compound & space group & system & expt. & functional & remark & result \\
\hline
VWTa2Te8 & P3m1 & biaxially strained by +1.6% in the (0001) plane & - & rev-vdW-DF2 & doubtful & average DOS within approximately ±0.4 eV of the Fermi level 0.550 states/eV per atom; ΔE vs. the undeformed cell 5.056 meV/atom \\
moganite (silica) & C2/c & uniaxially strained by +3% along [100], zero transverse strain & SiO2 (amorphous): electron mass = 0.5 m_e (film, tunnelling effective mass, thermally grown thin oxide, Fowler-Nordheim tunnelling) & r2SCAN meta-GGA & - & electron band mass 0.50 mₑ \\